DFT results

compound; case; functional; remark; equilibrium trap charge state with the Fermi level at Ev of ZnO [e]; thermodynamically stable charge state at EF = E_CBM in ZnO [e]
O vacancy with added N near the interface of amorphous Al₂O₃ on ZnO(112̄0); z = 0.5 Å into amorphous Al₂O₃, with z = 0 at interface 1; HSE; "one site in one model; shallow levels aren't counted; the defect moves or rebonds away from this site; includes a wider rearrangement of the stack; a more oxidized form may be more stable; a charge that is stable in HSE06 wasn't tried in r2SCAN"; 5; -1